## BaBi2O6 [P-31m, No. 162]
HSE06 results
atomic volume: 17 Å^3/atom

## PoO(TeO3) [C2/c]
r²SCAN+rVV10 results
net magnetization: 0.0 Bohr magnetons per atom

## spinel Ag2MoO4
r²SCAN+U results
theoretical density: 6.20 g/cm³
energy relative to the most stable decomposition products: -22 meV atom⁻¹
expt.: density = 6.18 g/cm³

## Cs7In8Sb8As3Te [P21, No. 4]
r²SCAN+rVV10 results
K0: 21 GPa

## HgCdTe2 [R3m]
r²SCAN+rVV10 results
net magnetization: 0.0 Bohr magnetons per atom

## Zn9In(CN2)10 [P1]
r²SCAN results
computed band gap: 2.5 eV

## Cd4TiO2F8 [P4/nmm], (001) surface
HSE06, as a correction to r²SCAN+rVV10 results
HSE06 depth of the valence band maximum below the vacuum level: 8.78 eV
HSE06 electron affinity of the most stable surface: 5.85 eV

## ScRhV2O8 [Pnnm, No. 58]
r²SCAN+U results
net magnetization: 0.0 Bohr magnetons per atom

## Co3MnSe2S6 [R-3, No. 148]
r²SCAN results
E_form: -0.5 eV per atom

## LiRhZnGe [F-43m, No. 216]
r²SCAN+rVV10 results
net magnetization: 0.0 Bohr magnetons per atom

## Ba2AgReO6 [I4/m, No. 87]
r²SCAN results
atomic volume: 15 Å^3/atom

## PdTe3 [R-3m]
r²SCAN results
K0: 61 GPa

## V9Mn8Fe2 [R3, No. 146]
r²SCAN results
theoretical density: 6.70 g/cm³
energy relative to the most stable decomposition products: 18 meV atom⁻¹
E_coh: 4.26 eV per atom
DOS(EF): 0.56 per eV per atom

## Tl2CoTeO7 [Imma]
r²SCAN+U results
net magnetization: 0.0 Bohr magnetons per atom

## KCuPtS3 [Cmcm]
HSE06 results
E_form: -0.5 eV per atom

## MnGeO4 [P4/m]
HSE06 results
computed minimum direct band gap: 3.40 eV